DFT results

Crystal, Symmetry, System, Method, Mean nearest-neighbour distance [angstrom], Geometric slab thickness excluding atomic radii [angstrom], Closest atom–atom distance [angstrom]
UWC2 (0 0 1) surface, No. 62, 5.5-Å-thick slab, r²SCAN, 2.062, 4.798, 1.988
BaMgCu, P4/nmm, "(100) surface, 4.3 Å film", r²SCAN, 2.819, 2.564, 2.662